DFT results

tetragonal AgInGeSe4 (I-4), at 300 K
functional: r2SCAN+rVV10
cubic anharmonic force as a percentage of the harmonic force at classical thermal displacements: 19
percentage of the inverse lifetime of heat-carrying phonons due to four-phonon collisions: 15
percentage of lattice thermal conductivity from wave-like tunnelling: 3

HP2-SiS2 (P21/c), at 600 K
functional: r2SCAN
cubic anharmonic force as a percentage of the harmonic force at classical thermal displacements: 20
percentage of the inverse lifetime of heat-carrying phonons due to four-phonon collisions: 17
percentage of lattice thermal conductivity from wave-like tunnelling: 19